LAK on r2SCAN geometries run on amorphous InGaZnO_x (In/Ga/Zn molar ratio 10/1/1), In atom (bonded to 5 O and 1 H; to 6 O without the defect; 2.31 Å from the defect) at an O vacancy holding one H (charge +1; as H on metal; the missing O was bonded to 4 In; nearest metals In at 2.2 Å, In at 2.2 Å, In at 2.3 Å, In at 2.3 Å and In at 3.4 Å) (remark: such values missed their lab check, which had only other elements; a learned potential made the glass) finished: quadrupole coupling constant C_Q of ¹¹⁵In = 150 MHz
HSE06 on r2SCAN geometries run on amorphous InGaZnO_x (In/Ga/Zn molar ratio 3/1/2), In atom (bonded to 5 O; 3.40 Å from the defect) at interstitial H (charge -1; as H on metal; nearest metals Zn at 1.7 Å, Ga at 1.8 Å, In at 2.6 Å, Ga at 3.2 Å and Zn at 3.2 Å) (remark: such values missed their lab check, which had only other elements; a learned potential made the glass; usually not the lowest form at this charge) finished: quadrupole coupling constant C_Q of ¹¹⁵In = -311 MHz